| Compound | System | Functional | Remark | Result |
|---|---|---|---|---|
| OH-terminated α-quartz SiO₂(0001) (9.7 geminal silanols/nm²) | etch step (*O)2Si(OH)2 + HCl(g) + H2O(g) → (*O)2SiCl(OH) + H2O(g) + H2O(g) (HCl replacing OH, with H2O as the proton's relay), in-plane supercell area: 1.44 nm2 | r2SCAN+rVV10 | this method missed its lab check on barriers; a higher saddle may lie on the way; the saddle covers only a later part of the step | activation energy Ea, referenced to the adsorbed state 1.19 eV; apparent activation barrier relative to the separated reactants 0.20 eV; effective activation energy Ea,eff (largest uphill climb from any state to a later one, desorption included) 1.47 eV |
| NH₂/NH-terminated β-Si₃N₄(0001) (6.0 NH₂/nm², 6.0 NH/nm²) | etch step (*N)2(*NH)SiF + HF(g) + MeOH(g) → (*N)2SiF2···*NH2 + CH3OH(g) (HF adding across the Si-N back bond (to *NH), with MeOH as the proton's relay), lateral cell size: 1.50 nm² | r2SCAN+rVV10 | this method missed its lab check on barriers; a higher saddle may lie on the way | forward barrier from the adsorbed state 1.35 eV; transition state energy ETS referenced to the free reactants -0.20 eV; transition-state energy relative to the adsorbed products 0.41 eV; largest forward energy span between any two states of the reaction profile, including desorption 1.63 eV |
| H-terminated Ge(111) (one H per surface Ge atom) | etch step (*Ge)GeCl3 + HF(g) → *GeH + GeCl3F(g) (HF breaking the last Ge-Ge back bond), lateral cell size: 1.25 nm² | RPBE//r2SCAN+rVV10 | r2SCAN+rVV10 missed its lab check on barriers | forward barrier from the adsorbed state 2.23 eV; transition state energy ETS referenced to the free reactants 2.19 eV; transition-state energy relative to the adsorbed products 2.01 eV |
| Si(110), with one H on each top Si atom | etch step H2O2(g) → H2O (near the surface, with no covalent bond to it) + O (on the site's own Si and its neighbour Si), with the surface's Si-Si parted (the first reaction of H2O2 near the Si-Si back bond of (*Si)(*SiH)SiF2; once the site has reacted with 1 HF), 1.25 nm² cell | HSE06-D3(BJ)//r2SCAN+rVV10 | r2SCAN+rVV10 missed its lab check on barriers; another bond may react more easily | forward barrier from the adsorbed state 0.63 eV; transition state energy ETS referenced to the free reactants 0.35 eV; backward barrier 5.82 eV |